DFT results

formula & case & method & remark & result \\
\hline
otherwise Cl-covered Si(001)-2×1 & reaction Si2H6(g) → SiH3* + SiH3* (dissociative adsorption) at the two atoms of one dimer (bare Si and bare Si), 2.36 nm² cell & HSE06-D3(BJ)//r²SCAN+rVV10 & r2SCAN+rVV10 missed its lab check on barriers & activation barrier (from the adsorbed state) 0.40 eV; transition-state energy (relative to the separated reactants) -0.44 eV; reverse barrier 2.44 eV; overall barrier (largest rise from any state to a later one) 0.40 eV \\
atomic Ni adsorbed on Al/Ni-terminated NiAl(110) precovered with 2.1 I per nm² & surface cell area 0.94 nm² & optB88-vdW//rev-vdW-DF2 & the same calculation in rev-vdW-DF2 missed its lab check on clean surfaces & formation energy (against Ni(s)) 0.59 eV; change in adsorption energy from the clean surface (positive if weaker) -0.33 eV \\